Within HSE06, lithium oxide(010) surface in No. 62 (9.3 Å slab) is found to have an ionization energy of 4.68 eV.
TiNbSb(001) surface in No. 129 (17.6 Å slab) was studied in r2SCAN, where its work function equals 3.76 eV.
Within PBEsol, a neutral gallium-site vacancy (V_Ga) (12-fold site) in ZrMnGa5 in No. 123 (28-atom simulation cell) is found to have a density of states within about 0.4 eV of the Fermi level of 0.517 states/eV per atom, a spin polarisation near the Fermi level of -36.75 %, a net spin moment of the cell of 6.269 μB and a largest spin moment on one atom of 1.708 μB.
Within r2SCAN, BaMnPtO6 in No. 149 is found to have a largest spin moment on one atom of 2.391 μB.